Ru-Ga compound RuGa₂ (Fddd, no. 70), (001) surface, film 13.0 angstroms in thickness
functional: HSEsol
calculated VBM–CBM gap: 0.00 eV
measured: bulk RuGa2 (Fddd): band gap 0.42 eV